Within ωB97M-V//ωB97X-D3(BJ), loss of F⁺ from gas-phase SOF2⁺ leaving neutral SOF (remark: not checked against measurements) is found to have a D(0 K) of 9.27 eV.
Within ωB97M-V//ωB97X-D3(BJ), gas-phase O2CH elimination from SnCl3(O2CH)⁻ yielding SnCl3⁻ (remark: not checked against measurements) is found to have a D(0 K) of 1.96 eV.
the gas-phase dissociation SiMe3(acac)⁺ (in loosely held pieces) → SiMe2(acac)⁺ + CH3 (acac: acetylacetonato) was studied in ωB97M-V//ωB97X-D3(BJ) (remark: not checked against measurements), where its D(0 K) equals 0.07 eV.
loss of O⁺ from gas-phase RuO2F⁺ leaving neutral RuOF was studied in ωB97M-V//ωB97X-D3(BJ) (remark: not checked against measurements; the double hybrid and the other functionals disagree; a ground state's spin is unsure), where its D(0 K) equals 7.10 eV.
the gas-phase dissociation OsH4⁻ → OsH3 + H⁻ was studied in ωB97M-V//ωB97X-D3(BJ) (remark: not checked against measurements), where its D(0 K) equals 3.33 eV.
Within ωB97M-V//ωB97X-D3(BJ), the gas-phase dissociation Se(tBu)Cl⁻ → Se(tBu)⁻ + Cl (remark: not checked against measurements) is found to have a D(0 K) of 2.34 eV.
Within ωB97M-V//ωB97X-D3(BJ), the gas-phase dissociation GeClBr3⁻ → GeClBr2 + Br⁻ (remark: not checked against measurements) is found to have a D(0 K) of 2.00 eV.
the gas-phase dissociation ScOF⁺ → ScO + F⁺ was studied in ωB97M-V//ωB97X-D3(BJ) (remark: not checked against measurements), where its D(0 K) equals 14.25 eV.